Within mBEEF, orthorhombic PbTi₂O₅ [Pmmn] is found to have a harmonic average of the effective mass of holes over crystal directions of 1.846 m_0. Within GLLB-SC, Pb2ClF5 [I4mm] is found to have a harmonic average of the effective mass of holes over crystal directions of 0.957 m_0. triclinic RbCdInI₅Br [P1] was studied in GGA-PBEsol (remark: doubtful), where its harmonic average of the effective mass of holes over crystal directions equals 1.191 m_0. trigonal TlNiGaF₆ [P312] was studied in GGA-PBEsol (remark: doubtful), where its harmonic average of the effective mass of holes over crystal directions equals 7.516 m_0. Within r2SCAN+D3(BJ), an ultrathin sheet of rhombohedral CaMgP₂Se₆ [R3] (4L) is found to have a harmonic average of the effective mass of holes over crystal directions of 0.847 m_0. Within GGA-PBEsol, orthorhombic HgZn₄STe₄ [Imm2] is found to have a harmonic average of the effective mass of holes over crystal directions of 0.145 m_0, a G_VRH of 22.91 GPa, a Young's modulus (Voigt–Reuss–Hill average) of 59.92 GPa, a Hill-averaged Poisson ratio of 0.308 and a longitudinal sound velocity v_l (polycrystalline) of 3.667 km/s. KInSe [Cmcm] was studied in r²SCAN (remark: doubtful: the gap is so narrow that the bands may be inverted), where its harmonic average of the effective mass of holes over crystal directions equals 0.065 m_0. Within GGA-PBEsol, BaPbSrCaTe4 [P2/m] is found to have a harmonic average of the effective mass of holes over crystal directions of 0.488 m_0, a G_VRH of 20.31 GPa, a Young's modulus (Voigt–Reuss–Hill average) of 51.59 GPa, a maximum zone-centre phonon frequency ω_max of the modelled cell of 150.8 cm-1, a formation energy referenced to the P2/m phases of Ba₂SrCaTe₄ and Pb₂SrCaTe₄ of 22.99 meV/atom and a Hill-averaged Poisson ratio of 0.270. Within r²SCAN, monoclinic ThPbI₂Br₄ [Cc] is found to have a harmonic average of the effective mass of holes over crystal directions of 0.773 m_0, a maximum zone-centre phonon frequency ω_max of the modelled cell of 196.1 cm-1 and a formation energy referenced to the P3̄1c phases of ThPbI₆ and ThPbBr₆ of 2.582 meV/atom. RbK2P [Fm-3m] was studied in r²SCAN (remark: doubtful), where its harmonic average of the effective mass of holes over crystal directions equals 1.163 m_0. Within r²SCAN, monoclinic Ca₂MoWO₈ [P2/c] is found to have a harmonic average of the effective mass of holes over crystal directions of 2.194 m_0. monoclinic Cd₃Zn₃S₂TeSe₃ [Pm] was studied in GGA-PBEsol, where its harmonic average of the effective mass of holes over crystal directions equals 0.200 m_0 and its formation energy referenced to the Pm phases of Cd₃Zn₃S₂Se₄ and Cd₃Zn₃S₂Te₄ equals -8.970 meV/atom.